DFT results

InAl2S4 in No. 227 by r²SCAN, for the best-conducting or the mean polarisation => energy of the lowest-lying plasmon mode for the most conducting or the mean polarization 1.55 eV
Li3Ti4O8 in No. 115, wavelength: 555, thickness: 200 by PBEsol, for the best-conducting or the mean polarisation => energy of the lowest-lying plasmon mode for the most conducting or the mean polarization 2.05 eV
GeTe2 in No. 164, wavelength: 1240, thickness: 10 by r²SCAN, for the best-conducting or the mean polarisation => energy of the lowest-lying plasmon mode for the most conducting or the mean polarization 6.01 eV
Ho5CuBi3 in No. 193, wavelength: 633, thickness: 10 by r²SCAN, for the best-conducting or the mean polarisation (remark: above a zero of ε1 at 1.43 eV that is too damped to count) => energy of the lowest-lying plasmon mode for the most conducting or the mean polarization 14.73 eV